formula; symmetry; system; functional; fraction of the mode's kinetic energy localized on the defect's C atom; mode kinetic energy fraction on O at 1.39 Å from the defect's C; mode kinetic energy fraction on O at 1.38 Å from the defect's C; fraction of the mode's kinetic energy localized on the defect's O atom; tilt of the defect C atom's oscillation direction away from the c-axis [degrees]
alpha-quartz SiO2; P3221; C on Si's site next to interstitial O, charge 0, C1 symmetry, local vibrational mode: the highest of 5, in a phonon gap; r2SCAN meta-GGA; 0.55; 0.09; 0.08; 0.05; 60